Simulation summary

r2SCAN+rVV10 shifted to the HSE06 gap predicts that Rb3Nd2BiSe6 [C2/m] (remark: 4f levels left out) has a photon energy hν at the 1 per micron onset of direct absorption of 3.38 eV, a computed energy difference ΔE (absorption onset minus band gap) of 0.27 eV, a photon energy hν at the 10 per micron onset of direct absorption of 3.48 eV, a direct absorption coefficient at 589 nm of 0.00 per μm and an ideal solar cell efficiency for a 0.5 μm thick absorber with direct absorption only of 1.6 %. r2SCAN shifted to the HSE06 gap predicts that Ba3 Ge2 Mg1 O8 [P-3m1, trigonal] has a photon energy hν at the 1 per micron onset of direct absorption of 5.98 eV, a computed energy difference ΔE (absorption onset minus band gap) of 0.16 eV, a photon energy hν at the 10 per micron onset of direct absorption of 6.69 eV, a direct absorption coefficient at 589 nm of 0.00 per μm and an ideal solar cell efficiency for a 0.5 μm thick absorber with direct absorption only of 0.0 %. r2SCAN shifted to the HSE06 gap gives Sr2PtTeO6 [C2/m] a photon energy hν at the 1 per micron onset of direct absorption of 3.85 eV, a computed energy difference ΔE (absorption onset minus band gap) of 0.61 eV, a photon energy hν at the 10 per micron onset of direct absorption of 4.53 eV, a direct absorption coefficient at 589 nm of 0.00 per μm and an ideal solar cell efficiency for a 0.5 μm thick absorber with direct absorption only of 0.5 %. r2SCAN+rVV10 shifted to the HSE06 gap gives F5 O2 Sb3 [P2/c, monoclinic] a photon energy hν at the 1 per micron onset of direct absorption of 5.21 eV, a computed energy difference ΔE (absorption onset minus band gap) of 0.31 eV, a photon energy hν at the 10 per micron onset of direct absorption of 5.58 eV, a direct absorption coefficient at 589 nm of 0.00 per μm and an ideal solar cell efficiency for a 0.5 μm thick absorber with direct absorption only of 0.0 %. r2SCAN+rVV10 shifted to the HSE06 gap predicts that C2H4LiNaO5 [P-1, triclinic] has a photon energy hν at the 1 per micron onset of direct absorption of 6.67 eV, a computed energy difference ΔE (absorption onset minus band gap) of 0.13 eV, a photon energy hν at the 10 per micron onset of direct absorption of 7.44 eV, a direct absorption coefficient at 589 nm of 0.00 per μm and an ideal solar cell efficiency for a 0.5 μm thick absorber with direct absorption only of 0.0 %. r2SCAN+rVV10 shifted to the HSE06 gap gives Br1 Cu1 Ga1 I3 [P1, triclinic] a photon energy hν at the 1 per micron onset of direct absorption of 3.08 eV, a computed energy difference ΔE (absorption onset minus band gap) of 0.09 eV, a photon energy hν at the 10 per micron onset of direct absorption of 3.33 eV, a direct absorption coefficient at 589 nm of 0.00 per μm and an ideal solar cell efficiency for a 0.5 μm thick absorber with direct absorption only of 3.6 %. r2SCAN+rVV10 shifted to the HSE06 gap gives Cd1 Cs3 I4 N1 O3 [Pnma, orthorhombic] a photon energy hν at the 1 per micron onset of direct absorption of 4.26 eV, a computed energy difference ΔE (absorption onset minus band gap) of 0.02 eV, a photon energy hν at the 10 per micron onset of direct absorption of 4.69 eV, a direct absorption coefficient at 589 nm of 0.00 per μm and an ideal solar cell efficiency for a 0.5 μm thick absorber with direct absorption only of 0.0 %. r2SCAN shifted to the HSE06 gap predicts that Li1 Na3 O6 Sn2 [C2/m, monoclinic] has a photon energy hν at the 1 per micron onset of direct absorption of 4.84 eV, a computed energy difference ΔE (absorption onset minus band gap) of 0.25 eV, a photon energy hν at the 10 per micron onset of direct absorption of 5.28 eV, a direct absorption coefficient at 589 nm of 0.00 per μm and an ideal solar cell efficiency for a 0.5 μm thick absorber with direct absorption only of 0.0 %. r2SCAN shifted to the HSE06 gap predicts that Hg1 K2 O6 Se2 [R-3m, rhombohedral] has a photon energy hν at the 1 per micron onset of direct absorption of 4.25 eV, a computed energy difference ΔE (absorption onset minus band gap) of 0.60 eV, a photon energy hν at the 10 per micron onset of direct absorption of 5.00 eV, a direct absorption coefficient at 589 nm of 0.00 per μm and an ideal solar cell efficiency for a 0.5 μm thick absorber with direct absorption only of 0.0 %. r2SCAN shifted to the HSE06 gap predicts that Br1 Ho1 O4 W1 [P-1, triclinic] (remark: 4f levels left out) has a photon energy hν at the 1 per micron onset of direct absorption of 4.61 eV, a computed energy difference ΔE (absorption onset minus band gap) of 0.90 eV, a photon energy hν at the 10 per micron onset of direct absorption of 5.18 eV, a direct absorption coefficient at 589 nm of 0.00 per μm and an ideal solar cell efficiency for a 0.5 μm thick absorber with direct absorption only of 0.0 %. r2SCAN+rVV10 shifted to the HSE06 gap predicts that C22H20Mn2N4O12P2 [P-1, triclinic] has a photon energy hν at the 1 per micron onset of direct absorption of 3.14 eV, a computed energy difference ΔE (absorption onset minus band gap) of 0.11 eV, a photon energy hν at the 10 per micron onset of direct absorption of 5.02 eV, a direct absorption coefficient at 589 nm of 0.00 per μm and an ideal solar cell efficiency for a 0.5 μm thick absorber with direct absorption only of 1.6 %. r2SCAN+rVV10 shifted to the HSE06 gap predicts that C13H8BrI2NO [P-1, triclinic] has a photon energy hν at the 1 per micron onset of direct absorption of 2.85 eV, a computed energy difference ΔE (absorption onset minus band gap) of 0.10 eV, a photon energy hν at the 10 per micron onset of direct absorption of 2.99 eV, a direct absorption coefficient at 589 nm of 0.00 per μm and an ideal solar cell efficiency for a 0.5 μm thick absorber with direct absorption only of 6.3 %.